The reaction O-H* + MoO2Cl2 → O-MoO2Cl* + HCl at a full inhibitor layer of ethanethiol (bound by EtSH + OH* → C2H5S* + H2O; 4.5 per nm²) on OH-terminated amorphous Al₂O₃ (7.2 OH nm⁻²) (1.11 nm² cell) was studied in HSE06-D3(BJ)//r2SCAN+rVV10 (remark: not checked against measurements; an unconfirmed saddle; one patch of a glass that a learned potential made; the slab has a lower form), where its apparent barrier (transition state vs. separated reactants) equals 0.28 eV and its ΔE‡ (from the adsorbed state) equals 1.42 eV.
Within rev-vdW-DF2//r2SCAN+rVV10, the reaction O-H* + SiMe3(NMe2) → O-SiMe3* + HNMe2 (SiMe3(NMe2) = (dimethylamino)trimethylsilane) on amorphous MoO3 with 4.1 OH per nm² (a model of molybdenum's native oxide) (1.46 nm² cell) (remark: r2SCAN+rVV10 missed its lab check on barriers; from a constrained structure, not a true saddle; one patch of a glass that a learned potential made) is found to have an apparent barrier (transition state vs. separated reactants) of -0.49 eV.
Within rev-vdW-DF2//r2SCAN+rVV10, the reaction MoF6 → MoF6* (between the inhibitors) at a full inhibitor layer of bis(dimethylamino)dimethylsilane (bound by SiMe2(NMe2)2 → SiC4H12N* + C2H6N*; 1.1 per nm²), less one molecule per cell, on bare TiN(100) (1.78 nm² cell) (remark: not checked against measurements; a lower path may exist; the top may be a constrained point on the way into the layer) is found to have an apparent barrier (transition state vs. separated reactants) of -1.47 eV and a ΔE‡ (from the adsorbed state) of 3.02 eV.
Within PBE0-D3(BJ) on r2SCAN+rVV10 geometries, the reaction Si-CH3 + H2 → Si-H + CH4 of one molecule with one Si-CH3 bond in amorphous organosilicate dielectric (SiCOH) containing one -CH3 group per silicon atom (simulated as Si₂₂C₂₂O₃₃H₆₆) (at one 1.84 Å bond picked as typical, with the attacked Si bonded to 3 O and 1 C, and the leaving C to 3 H and 1 Si at angles of 110°, 111° and 113° to the bond) (remark: barely checked against measurements; the glass is a bond-switching model; other bonds change too; probably about 0.2 eV too low, to judge by coupled cluster on molecules) is found to have a saddle-point energy (isolated molecule + pristine glass taken as zero) of 3.08 eV and an activation barrier ΔE‡ referenced to the molecule's most stable precursor state at the bond of 3.11 eV.
The reaction Hf(NMe2)4 → C8H23HfN4* + H* (by C-H scission; Hf(NMe2)4 = tetrakis(dimethylamido)hafnium) at a full inhibitor layer of ethanol (bound by EtOH → C2H5O* + ½ H2; 4.2 per nm²) on clean (111) surface of platinum (1.67 nm² cell) was studied in rev-vdW-DF2//r2SCAN+rVV10 (remark: not checked against measurements; from a constrained structure, not a true saddle; the reference layer relaxed to a lower form), where its apparent barrier (transition state vs. separated reactants) equals -0.50 eV and its ΔE_TS = E_TS(with inhibitor) − E_TS(without inhibitor), best site on each surface equals 2.26 eV.
The reaction pyridine → C5H5N* (in which its C bonds to the surface's O) on disordered RuO2 layer on Ru(0001), with 3.8 OH per nm² (a model of ruthenium's native oxide) (1.57 nm² cell) was studied in rev-vdW-DF2//r2SCAN+rVV10 (remark: r2SCAN+rVV10 missed its lab check on barriers; a higher saddle may lie on the way; its electronic state is in doubt; one patch of a glass that a learned potential made), where its apparent barrier (transition state vs. separated reactants) equals 0.56 eV.
Within ωB97M-V//r2SCAN+rVV10, the reaction O-H* + Ru(tmm)(CO)3 → O-Ru(CO)3(tmm·H)* (Ru(tmm)(CO)3 = tricarbonyl(trimethylenemethane)ruthenium) at a full inhibitor layer of (dimethylamino)trimethylsilane (bound by SiMe3(NMe2) + H* → SiC3H9* + C2H7N; 0.7 per nm²) on methylated amorphous SiO2 (a model of SiOCH), with 2.8 Si-CH3 and 1.4 OH per nm² (1.45 nm² cell) (remark: not checked against measurements; one patch of a glass that a learned potential made; the slab may have a lower form) is found to have an apparent barrier (transition state vs. separated reactants) of 1.42 eV, a ΔE‡ (from the adsorbed state) of 2.00 eV, a ΔE_TS = E_TS(with inhibitor) − E_TS(without inhibitor), best site on each surface of 0.79 eV and a reaction energy from the separated reactants to the adsorbed products of 0.17 eV.
Within optB88-vdW//r2SCAN+rVV10, the reaction Ru(EtCp)2 → C14H17Ru* + H* (by C-H scission; Ru(EtCp)2 = bis(ethylcyclopentadienyl)ruthenium) at a full inhibitor layer of aniline (bound by aniline → C6H6N* + ½ H2; 2.6 per nm²), less one molecule per cell, on bare Mo(110) (1.54 nm² cell) (remark: not checked against measurements) is found to have an apparent barrier (transition state vs. separated reactants) of -0.73 eV, a ΔE‡ (from the adsorbed state) of 0.19 eV, a ΔE_TS = E_TS(with inhibitor) − E_TS(without inhibitor), best site on each surface of 1.76 eV and a reaction energy from the separated reactants to the adsorbed products of -1.69 eV.
Within optB88-vdW//r2SCAN+rVV10, the reaction Ru(EtCp)2 → C14H17Ru* + H* (by C-H scission; Ru(EtCp)2 = bis(ethylcyclopentadienyl)ruthenium) at a full inhibitor layer of trimethylamine (bound by NMe3 → C3H8N* + ½ H2; 3.2 per nm²), less one molecule per cell, on clean (0001) surface of ruthenium (1.57 nm² cell) (remark: not checked against measurements) is found to have an apparent barrier (transition state vs. separated reactants) of -0.43 eV, a ΔE‡ (from the adsorbed state) of 0.66 eV, a ΔE_TS = E_TS(with inhibitor) − E_TS(without inhibitor), best site on each surface of 1.24 eV and a reaction energy from the separated reactants to the adsorbed products of -1.02 eV.
The reaction [C4H9O3P]* + Ru(tmm)(CO)3 → [C4H9O3P]Ru(tmm)(CO)2* + CO (Ru(tmm)(CO)3 = tricarbonyl(trimethylenemethane)ruthenium) at a full inhibitor layer of butylphosphonic acid (bound by BuPO3H2 → PC4H10O3* + H*; 3.8 per nm²) on bare C54-TiSi2(001) (1.57 nm² cell) was studied in r2SCAN+rVV10 (remark: not checked against measurements; the slab has a lower form), where its apparent barrier (transition state vs. separated reactants) equals 1.51 eV, its ΔE‡ (from the adsorbed state) equals 2.23 eV, its reaction energy from the separated reactants to the adsorbed products equals 1.26 eV and its overall energy change of reaction from isolated reactants to isolated products equals 1.09 eV.
The reaction O-H* + Hf(OtBu)4 → O-Hf(OtBu)3* + tBuOH (Hf(OtBu)4 = tetrakis(tert-butoxo)hafnium) at a full inhibitor layer of butanethiol (bound by BuSH + OH* → C4H9S* + H2O; 3.3 per nm²) on OH-terminated amorphous HfO₂ (6.7 OH nm⁻²) (1.19 nm² cell) was studied in ωB97M-V//r2SCAN+rVV10 (remark: not checked against measurements; a surface atom is drawn up, over an unknown barrier; an unconfirmed saddle; one patch of a glass that a learned potential made), where its apparent barrier (transition state vs. separated reactants) equals 0.22 eV and its ΔE_TS = E_TS(with inhibitor) − E_TS(without inhibitor), best site on each surface equals 2.35 eV.
Within r2SCAN on r2SCAN+rVV10 geometries, the reaction Al-N + H2O → Al-OH + H-N of one molecule with one Al-N bond in amorphous Al3O3N (lowest found in a search over such bonds) (remark: barely checked against measurements; a learned potential made the glass; probably about 0.2 eV too low, to judge by coupled cluster on molecules; the search is unsure in glasses with a metal; the molecule may have easier ways to react) is found to have a saddle-point energy (isolated molecule + pristine glass taken as zero) of 0.54 eV.
Within r2SCAN+rVV10, the reaction N-H* + Ti(NMe2)4 → N-Ti(NMe2)3* + HNMe2 (Ti(NMe2)4 = tetrakis(dimethylamido)titanium) at a full inhibitor layer of acetylacetone (enol) (bound by Hacac + NH2* → C5H7O2* + NH3; 3.4 per nm²) on a-Si₃N₄ surface bearing 4.3 NH₂ groups and 4.3 NH groups per nm² (1.16 nm² cell) (remark: not checked against measurements; from a constrained structure, not a true saddle; its edge-sharing tetrahedra may be unusually reactive; one patch of a glass that a learned potential made; the slab has a lower form) is found to have an apparent barrier (transition state vs. separated reactants) of 6.24 eV, a ΔE‡ (from the adsorbed state) of 6.97 eV and a ΔE_TS = E_TS(with inhibitor) − E_TS(without inhibitor), best site on each surface of 6.64 eV.
The reaction HfCp(NMe2)3 → Hf(C5H5)(NMe2)2* + NMe2* (HfCp(NMe2)3 = (cyclopentadienyl)tris(dimethylamido)hafnium) at a full inhibitor layer of pyridine (bound by pyridine → C5H4N* + ½ H2; 4.7 per nm²), less one molecule per cell, on clean (110) surface of tungsten (1.48 nm² cell) was studied in optB88-vdW//r2SCAN+rVV10 (remark: not checked against measurements; a structure isn't fully relaxed; from a constrained structure, not a true saddle; the inhibitors move aside, over an unknown barrier), where its apparent barrier (transition state vs. separated reactants) equals 2.35 eV, its ΔE‡ (from the adsorbed state) equals 3.48 eV and its ΔE_TS = E_TS(with inhibitor) − E_TS(without inhibitor), best site on each surface equals 4.58 eV.
Within optB88-vdW//r2SCAN+rVV10, the reaction Ru(EtCp)2 → Ru(EtCp)* + EtCp* (Ru(EtCp)2 = bis(ethylcyclopentadienyl)ruthenium) at a full inhibitor layer of (dimethylamino)trimethylsilane (bound by SiMe3(NMe2) → SiC5H14N* + ½ H2; 2.0 per nm²), less one molecule per cell, on clean (0001) surface of cobalt (1.47 nm² cell) (remark: not checked against measurements; from a constrained structure, not a true saddle) is found to have an apparent barrier (transition state vs. separated reactants) of -0.25 eV, a ΔE‡ (from the adsorbed state) of 1.25 eV and a ΔE_TS = E_TS(with inhibitor) − E_TS(without inhibitor), best site on each surface of 0.20 eV.
The reaction SiH2(g) → SiH2* (addition to dangling bonds; the Si atom bridges the two sites) at two neighbouring atoms of a step's edge (bare C and bare C) on stepped 4H-SiC(0001) surface with bilayer steps, H-terminated except at the reaction site (2.62 nm² cell) was studied in ωB97M-V//r2SCAN+rVV10 (remark: r2SCAN+rVV10 missed its lab check on barriers; a lower path may exist; a spin crossing wasn't calculated; a structure isn't fully relaxed), where its apparent activation energy (TS relative to the separated reactants) equals -3.72 eV.